Computed values

At the r²SCAN level, SrCO3 in P41212, no. 92 shows a calculated electronic band gap of 5.93 eV.